Calculated properties

Formula	Space group	System	Functional	Remark	Result
Ta2PdRh3Al2	I4mm	-	r²SCAN	-	density of states within about 0.4 eV of the Fermi energy 0.390 states/eV per atom; Γ-point frequency of the computational cell's topmost phonon branch 360.9 cm-1; energy of mixing ΔE_mix (reference states: TaRh2Al and TaPd2Al, both in space group P4/mmm) -11.79 meV atom⁻¹
Nb2Ru	P4/mmm, no. 123	-	LDA	-	density of states within about 0.4 eV of the Fermi energy 0.964 states/eV per atom
TaPd3	R-3m, no. 166	-	MVS	-	density of states within about 0.4 eV of the Fermi energy 1.331 states/eV per atom
ordered Mo0.8W0.2	P-1, no. 2	-	optB88-vdW	-	density of states within about 0.4 eV of the Fermi energy 0.654 states/eV per atom
Ti4NbMo3N4	I4mm, no. 107	-	HSEsol	-	density of states within about 0.4 eV of the Fermi energy 0.383 states/eV per atom
MgLaCuZn	Imm2, no. 44	-	HSE	-	density of states within about 0.4 eV of the Fermi energy 0.460 states/eV per atom
HfB	P21/m	-	GGA-PBEsol	-	density of states within about 0.4 eV of the Fermi energy 0.538 states/eV per atom
Sc6Si2GeSe3	C2/m	-	GGA-PBEsol	-	density of states within about 0.4 eV of the Fermi energy 0.304 states/eV per atom; arithmetic mean of the Voigt and Reuss shear moduli 43.88 GPa; VRH-averaged elastic modulus E 111.8 GPa; Γ-point frequency of the computational cell's topmost phonon branch 346.5 cm-1; energy of mixing ΔE_mix (reference states: Sc2GeSe and Sc2SiSe, both in space group R-3m) 0.001 meV atom⁻¹; Poisson's ratio (Voigt–Reuss–Hill average) 0.274
Ti4SnS5Se5	P3m1, no. 156	-	r²SCAN+rVV10	-	density of states within about 0.4 eV of the Fermi energy 0.263 states/eV per atom
Pd4CuAuSn4	C2/m	-	r²SCAN	-	density of states within about 0.4 eV of the Fermi energy 0.289 states/eV per atom; Γ-point frequency of the computational cell's topmost phonon branch 182.9 cm-1; energy of mixing ΔE_mix (reference states: Pd2AuSn2 and Pd2CuSn2, both in space group P-3m1) 3.572 meV atom⁻¹
Ag2CdPbO4	I-42m	-	LDA	-	density of states within about 0.4 eV of the Fermi energy 0.420 states/eV per atom
B7N6P	R3m, no. 160	-	AM05	-	density of states within about 0.4 eV of the Fermi energy 0.059 states/eV per atom
ordered CaMgAu2Al0.5Ga0.5	C222, no. 21	-	HSEsol	-	density of states within about 0.4 eV of the Fermi energy 0.379 states/eV per atom; energy of mixing ΔE_mix (reference states: CaMgAu2Al and CaMgAu2Ga, both in space group I-4m2) -0.467 meV atom⁻¹
Ni3Ag	Pmm2, no. 25	-	HISS	doubtful: the cell isn't fully relaxed	density of states within about 0.4 eV of the Fermi energy 0.262 states/eV per atom; spin polarisation near the Fermi level -9.63 %; largest on-site spin moment 1.026 Bohr magnetons
HfZrB4	Pmmm	1 + 1 superlattice	HSE12s+SOC	-	density of states within about 0.4 eV of the Fermi energy 0.085 states/eV per atom
Ta2TiCo9	P-3m1	-3% biaxial strain in the (0001) plane	mBEEF	-	density of states within about 0.4 eV of the Fermi energy 0.686 states/eV per atom
AlSbO2	C2/m	-	GGA-PBEsol	-	density of states within about 0.4 eV of the Fermi energy 0.153 states/eV per atom; Γ-point frequency of the computational cell's topmost phonon branch 604.4 cm-1
CaAlSnGe2	Cm, no. 8	-	HSE	-	density of states within about 0.4 eV of the Fermi energy 0.200 states/eV per atom
Mg3ZnZr4Bi4	I4mm	-	rev-vdW-DF2	-	density of states within about 0.4 eV of the Fermi energy 0.459 states/eV per atom
Y6P3TeSe2	C2/m, no. 12	lattice parameters set to Sc6P3TeSe2 values	r²SCAN	-	density of states within about 0.4 eV of the Fermi energy 0.286 states/eV per atom
ordered ZrIn0.5Al0.5	P4/mmm, no. 123	-	GGA-PBEsol	-	density of states within about 0.4 eV of the Fermi energy 0.666 states/eV per atom
Ti6Nb2VZn3	Cmmm, no. 65	+1.2% equibiaxial strain in (001)	SOGGA11	-	density of states within about 0.4 eV of the Fermi energy 1.390 states/eV per atom; E_strained − E_unstrained 1.329 meV atom⁻¹; mean in-plane stress σ∥ (positive = tensile) 1.313 GPa
YFe2Si2	Fmmm	-	r²SCAN	-	density of states within about 0.4 eV of the Fermi energy 0.812 states/eV per atom; Γ-point frequency of the computational cell's topmost phonon branch 436.2 cm-1
NbPtAl2	Cmmm	-	SOGGA	-	density of states within about 0.4 eV of the Fermi energy 0.454 states/eV per atom